Computed values

Within r2SCAN+rVV10, Hg2SnSiAs4 (I-4) is found to have a magnetic moment per atom of 0.00 μB per atom.